Calculated properties

VASP (PBEsol) predicts that ZrC (B1) evaluated at 0.26 on the C-richness scale has a mean surface energy of 1.92 J/m², a share of the leading facets of 77.0 % and a mean surface stress of 2.28 N/m. r2SCAN meta-GGA predicts that the (10-10) surface of AcCu3Zn2 (P6/mmm) has a surface energy of 1.0 J/m2.